First-principles data

DFT-r2SCAN run on CsScCdF6 (space group P312, No. 149) (remark: without LO-TO splitting) finished: top zone-centre optical mode = 481 cm⁻¹
DFT-r2SCAN run on WRh2 (space group Cmcm, No. 63) (remark: without LO-TO splitting) finished: top zone-centre optical mode = 242 cm⁻¹
PET-OMat-S (machine-learned potential) run on ordered In0.25Al0.75P0.25Sb0.75 (space group Pmm2, No. 25) finished: mean atomic volume = 29 Å³/atom
r²SCAN+D3(BJ) run on B2NP (space group P-4m2) finished: hole effective mass m_h* harmonically averaged over directions = 0.308 m₀
DFT-HSE06 run on NiAg2Sn2 (space group P-6m2, No. 187), in the unit cell of NiCu2Sn2 finished: minimum optical phonon frequency ω_min at the Γ point (imaginary modes negative) = 95.59 cm⁻¹
DFT-r2SCAN run on Cr2GaC (space group C2/m, No. 12) finished: formation energy per atom = -0.1 eV/atom
DFT-PBEsol run on BaPb2S3 (space group P-3m1, No. 164) finished: electron effective mass = 0.23 m₀
DD-PBE0 run on RbSe (space group Immm, No. 71) finished: theoretical bandgap = 3.3 eV